Simulation summary

Compound & Symmetry & System & Method & Strain energy [meV per atom] & Average in-plane stress (tensile positive) [GPa] \\
\hline
příbramite (copper antimony diselenide) & Pnma & (010)-plane biaxial strain: -3%, cell clamped out of plane & PW91 & 16.16 & -3.820 \\